Computed values

Pd₂Au₆Al (space group C2/m, #12)
functional: GGA-PBEsol
atomic volume: 16.1 Å³/atom

(112̄0) Nb₄AuSiC₂ surface (space group P6̄m2, #187), 6.3 Å thick layer
functional: r²SCAN
WF: 3.71 eV

(110) ordered Fe₂Ga₀.₅Al₂.₅ surface (space group P4/mmm, #123), 8.2 Å thick layer
functional: GGA-PBEsol
surface energy γ: 1.88 J/m²

Cu2In (space group Cmcm), (001) surface, 10.7 Å film
functional: r2SCAN+D4
surface energy γ: 1.20 J/m²

Sc₆Al₂O (space group Fm3̄m, #225), O-site Se (Se_O), site fraction 1/4
functional: DFT-LDA
remark: doubtful: it includes the strain energy of another functional's geometry
ΔE_sub: 5.55 eV

(100) CaZnGa₃ surface (space group I4̄m2, #119), 4.2 Å thick layer
functional: GGA-PBEsol
WF: 3.91 eV

Sc₂HfO₅ (space group Cmcm, #63)
functional: r²SCAN
heat of formation: -3.89 eV/atom

1T-NbS2 (space group P-3m1), Se substituting for S, 2.78% Se
functional: GFN1-xTB (tight binding)
remark: doubtful: it relaxed to a cell whose proportions differ from the given one's by over 8%
density of electronic states g(E) within roughly 0.4 eV on either side of the Fermi level: 0.883 states/eV per atom

Au₂SiSb₅Se₆ (space group P1, #1), middle dopant pair
functional: r²SCAN
remark: doubtful: it includes the strain energy of another functional's geometry
pair interaction energy (negative = attractive): 0.118 eV

CuBiIn₄Se₈ (space group R3m, #160), neutral In vacancy (V_In) (4-fold site), cell size N_atoms = 28
functional: HISS
remark: doubtful: the moment doesn't fit the electron count, so bands are partly filled on this k-mesh
calculated max. energy gap near E_F: 0.766 eV
calculated HOMO-LUMO gap: 0.000 eV
net spin magnetic moment per cell: 1.25 Bohr magnetons
maximum local spin moment: 0.125 Bohr magnetons

ZnHg2SSe2 (space group Cmc21)
functional: HSE
calculated band gap: 0.83 eV

GaSiTe4 (space group I-4), Al substituting for Ga, 1 in 8
functional: DFT-LDA
density of electronic states g(E) within roughly 0.4 eV on either side of the Fermi level: 0.623 states/eV per atom

SnSO₅ (space group C2/c, #15)
functional: GGA-PBEsol
low-frequency dielectric constant: 8.6

(101) ScHf₄Zn₅ surface (space group P4/mmm, #123), 9.6 Å thick layer
functional: GGA-PBEsol
surface energy γ: 2.04 J/m²

Ni₂GaGeO₆ (space group R3, #146), Ga-site Al (Al_Ga), site fraction 1/4
functional: BEEF-vdW
density of electronic states g(E) within roughly 0.4 eV on either side of the Fermi level: 0.235 states/eV per atom
near-E_F spin polarization: 94.85 %
net spin magnetic moment per cell: 12 Bohr magnetons
maximum local spin moment: 1.221 Bohr magnetons

V₉W₄ (space group R3̄m, #166), neutral W vacancy (Vac_W) (16-fold site), cell size N_atoms = 52
functional: DFT-LDA
density of electronic states g(E) within roughly 0.4 eV on either side of the Fermi level: 1.030 states/eV per atom

(110) InAl₂As₃ surface (space group Cmc2₁, #36), 12.3 Å thick layer
functional: HSE12s
remark: doubtful: it includes the strain energy of another functional's geometry
surface energy γ: 0.64 J/m²

Pd₈GaGe₂ (space group Immm, #71), Pd-site Cd (Cd_Pd) (next to 2 Ga, 2 Ge and 7 Pd), doped with 12.5% cadmium
functional: HSE
density of electronic states g(E) within roughly 0.4 eV on either side of the Fermi level: 0.225 states/eV per atom

Mg3Y4Bi (space group R-3m)
functional: HSE12s
density of electronic states g(E) within roughly 0.2 eV on either side of the Fermi level: 0.631 states/eV per atom

GdCoSi₃ (space group Fmm2, #42)
functional: GGA-PBEsol
density of electronic states g(E) within roughly 0.4 eV on either side of the Fermi level: 0.361 states/eV per atom
near-E_F spin polarization: -12.35 %
Hill-averaged shear modulus G_H: 78.54 GPa
modulus of elasticity (Hill average): 196.6 GPa
maximum local spin moment: 6.919 Bohr magnetons
polycrystalline Poisson's ratio ν (Hill average): 0.252

scheelite-type SrMoO4 (space group I41/a), Ti substituting for Sr, 1 in 8
functional: vdW-DF-cx
net spin magnetic moment per cell: 2 Bohr magnetons
maximum local spin moment: 1.580 Bohr magnetons

Fe₂O₃ (space group R3̄c, #167), Fe-site Ni (Ni_Fe), site fraction 1/16
functional: r²SCAN
remark: doubtful: the cells may be in different spin or electronic states, so their differences needn't come from the stated change
ΔE_sub: -3.88 eV

Hf3TiO8 (space group Pm), N substituting for O (site 4 of 8), 1 in 32
functional: HSE
ΔE_sub: 5.09 eV

Ba2Au (space group I4/mcm)
functional: GGA-PBEsol
density of electronic states g(E) within roughly 0.4 eV on either side of the Fermi level: 1.017 states/eV per atom